{"compound": "trigonal CoAuSb₂", "space_group": "P-3m1, No. 164", "method": "r2SCAN meta-GGA", "magnetisation [T]": 0.089, "spin polarisation at Fermi level [%]": -12}
{"compound": "trigonal Cs₃Ag₂PuBr₉", "space_group": "P-3m1, No. 164", "method": "r2SCAN+U", "magnetisation [T]": 0.088, "spin polarisation at Fermi level [%]": 80}
{"compound": "trigonal Cu₃Mg(OH)₆Cl₂", "space_group": "P-3m1, No. 164", "method": "r2SCAN+rVV10", "magnetisation [T]": 0.18}
{"compound": "KCu3F6", "space_group": "P1", "method": "r2SCAN meta-GGA", "magnetisation [T]": 0.18, "spin polarisation at Fermi level [%]": -100}
{"compound": "orthorhombic Sc₂Co₂Sn", "space_group": "Cmmm, No. 65", "method": "r2SCAN meta-GGA", "magnetisation [T]": 0.24, "spin polarisation at Fermi level [%]": -5}
{"compound": "M-type hexaferrite LaFe₁₂O₁₉", "method": "r2SCAN+U", "magnetisation [T]": 0.64}
{"compound": "NiPd8Ga2", "space_group": "C2/m", "method": "r2SCAN meta-GGA", "magnetisation [T]": 0.091, "spin polarisation at Fermi level [%]": -29}
{"compound": "tetragonal NbNiIr₂", "space_group": "P4/mmm, No. 123", "method": "r2SCAN meta-GGA", "magnetisation [T]": 0.15, "spin polarisation at Fermi level [%]": -25}